Computed values

PBE+D3(BJ) predicts that a sheet of α-SnO [P4/nmm] (5 layers) has a nearest-neighbor distance averaged over all atoms of 2.244 Å, a separation of the outermost nuclei along the surface normal of 21.47 Å and a mean spacing of neighbouring layers of 4.781 Å.

LDA predicts that LaPd2Sb2 [P4/nmm] has a density of electronic states g(E) within roughly 0.4 eV on either side of the Fermi level of 0.414 states/eV per atom.

PBEsol predicts that Hf substituting for Ta in TaNbN2 [P-6m2] (1 in 9) has a density of electronic states g(E) within roughly 0.4 eV on either side of the Fermi level of 0.225 states/eV per atom.

PET-OMat-S+D3(BJ) (machine-learned potential) gives neutral V_S (site 2 of 8) in HfSn3S8 [P1] (24-atom supercell, referenced to the pure elements) an E_f of 1.8 eV.